formula, symmetry, functional, Si 3p orbital occupancy per atom, "silicon 3p band centre (filled states only, Fermi level at zero) [eV]"
Sc2FeRu5Si2, P4/mbm, r2SCAN meta-GGA, 2.7, -4.23